gas-phase dissociative electron attachment e⁻ + Si(O)MeCl → SiOCl⁻ + CH3 by CCSD(T)//ωB97X-D3(BJ) (remark: not checked against measurements) => 0 K thermochemical threshold energy 0.48 eV
gas-phase dissociative ionization e⁻ + AlMe2(nBu) → AlMe(nBu)⁺ + CH3 + 2 e⁻ by CCSD(T)//ωB97X-D3(BJ) (remark: not checked against measurements) => 0 K thermochemical threshold energy 9.22 eV
electron-induced loss of a singly charged iodine cation from gas-phase AlH₂I leaving neutral AlH₂ and 2 free electrons by r2SCAN-D4//ωB97X-D3(BJ) (remark: not checked against measurements) => 0 K thermochemical threshold energy 13.93 eV
gas-phase dissociative electron attachment e⁻ + Mg(iPr-amd)2 → Mg(iPr-amd) + iPr-amd⁻, iPr-amd: N,N'-diisopropylacetamidinato by ωB97M-V//ωB97X-D3(BJ) (remark: not checked against measurements) => 0 K thermochemical threshold energy 2.79 eV
gas-phase dissociative electron attachment e⁻ + WEtF5 → WEtF4⁻ + F by ωB97M-V//ωB97X-D3(BJ) (remark: not checked against measurements) => 0 K thermochemical threshold energy 2.23 eV
gas-phase dissociative electron attachment e⁻ + EtNH2 → CH2NH2⁻ + CH3, parent molecule: ethylamine by CCSD(T)//ωB97X-D3(BJ) (remark: not checked against measurements) => 0 K thermochemical threshold energy 3.97 eV
gas-phase dissociative ionization e⁻ + ZnMe2(py) → ZnMe2⁺ + pyridine + 2 e⁻, py: pyridine by PBE0-D3(BJ)//ωB97X-D3(BJ) (remark: not checked against measurements) => 0 K thermochemical threshold energy 9.18 eV
electron-induced loss of a singly charged hydrogen cation from gas-phase CHClBrI leaving neutral CClBrI and 2 free electrons by ωB97M-V//ωB97X-D3(BJ) => 0 K thermochemical threshold energy 17.38 eV
electron-induced loss of a singly charged chlorine cation from gas-phase GaCl(OH) leaving neutral Ga(OH) and 2 free electrons by B2GP-PLYP-D3(BJ)//ωB97X-D3(BJ) (remark: not checked against measurements) => 0 K thermochemical threshold energy 15.00 eV
electron-induced loss of a singly charged oxygen cation from gas-phase SbO₂F leaving neutral SbOF and 2 free electrons by PBE0-D3(BJ)//ωB97X-D3(BJ) (remark: not checked against measurements) => 0 K thermochemical threshold energy 15.82 eV
gas-phase ion-pair formation e⁻ + ZrCl2(NEt2) → ZrCl2⁻ + NEt2⁺ (rearranged) + e⁻ by ωB97M-V//ωB97X-D3(BJ) (remark: not checked against measurements) => 0 K thermochemical threshold energy 7.62 eV
gas-phase ion-pair formation e⁻ + SiMeI3 → SiI3⁻ + CH3⁺ + e⁻ by ωB97M-V//ωB97X-D3(BJ) (remark: not checked against measurements) => 0 K thermochemical threshold energy 10.08 eV
gas-phase dissociative ionization e⁻ + n-C5H12 → nBu + CH3⁺ + 2 e⁻, parent molecule: pentane by CCSD(T)//ωB97X-D3(BJ) => 0 K thermochemical threshold energy 13.57 eV
the gas-phase dissociative ionization e⁻ + MoMe3 → MoMe2 + CH3⁺ + 2 e⁻ by PBE0-D3(BJ)//ωB97X-D3(BJ) (remark: not checked against measurements) => 0 K thermochemical threshold energy 12.44 eV
gas-phase electron-impact dissociative ionization e + C₃H₈ → C₂H₅⁺ + CH₃ + 2e, parent molecule: propane by PBE0-D3(BJ)//ωB97X-D3(BJ) => 0 K thermochemical threshold energy 11.82 eV
the gas-phase dissociative ionization e⁻ + SiFCl2 → SiFCl + Cl⁺ + 2 e⁻ by r2SCAN-D4//ωB97X-D3(BJ) (remark: not checked against measurements) => 0 K thermochemical threshold energy 16.11 eV